DFT results

formula, system, theory, remark, log10 of the rate constant of the reaction from the adsorbed state in s⁻¹ (250 °C)
amorphous HfO2 with 6.7 OH per nm², "reaction [C4H9O3P]H* + Ru(EtCp)2 → [C4H9O3P]Ru(EtCp)* + EtCpH (Ru(EtCp)2 = bis(ethylcyclopentadienyl)ruthenium) at a full inhibitor layer of butylphosphonic acid (bound by BuPO3H2 + OH* → PC4H10O3* + H2O; 3.3 per nm²), less one molecule per cell,, 1.19 nm² cell, gas at 10 Pa", transition-state theory on rev-vdW-DF2//r2SCAN+rVV10, "not checked against measurements; from a constrained structure, not a true saddle; one patch of a glass that a learned potential made; with estimated vibrations", -15.5
"amorphous Si3N4 film surface with NH2 and NH site densities of 4.3 and 4.3 nm⁻², respectively", "reaction [C11H19O2]* + Mo(CO)6 → [C11H19O2]Mo(CO)5* + CO at a full inhibitor layer of 2,2,6,6-tetramethyl-3,5-heptanedione (enol) (bound by Hthd + NH2* → C11H19O2* + NH3; 1.7 per nm²), less one molecule per cell,, 1.16 nm² slab cell, gas phase at 10 Pa", transition-state theory on HSE06-D3(BJ)//r2SCAN+rVV10, not checked against measurements; its edge-sharing tetrahedra may be unusually reactive; one patch of a glass that a learned potential made; the reference layer relaxed to a lower form; the slab has a lower form; with estimated vibrations, -4.9
amorphous SiO2 surface bearing 4.1 OH groups per nm², "reaction O-[C8H11O2Si]* + Hf(NMe2)4 → O-Hf(NMe2)3* + [C8H11O2Si]NMe2 (Hf(NMe2)4 = tetrakis(dimethylamido)hafnium) at a full inhibitor layer of trimethoxy(phenyl)silane (bound by SiPh(OMe)3 + H* → SiC8H11O2* + CH4O; 2.1 per nm²), 1.45 nm² slab cell, gas phase at 10 Pa", transition-state theory on optB88-vdW//r2SCAN+rVV10, not checked against measurements; one patch of a glass that a learned potential made; the slab has a lower form; with estimated vibrations, -7.1
pristine Ru(0001), "reaction HfCp(NMe2)3 → Hf(C5H5)(NMe2)2* + NMe2* (HfCp(NMe2)3 = (cyclopentadienyl)tris(dimethylamido)hafnium) at a full inhibitor layer of ethanethiol (bound by EtSH → C2H5S* + ½ H2; 6.3 per nm²), 1.57 nm² slab cell, gas phase at 10 Pa", transition-state theory on optB88-vdW//r2SCAN+rVV10, "not checked against measurements; from a constrained structure, not a true saddle; with estimated vibrations", -46.7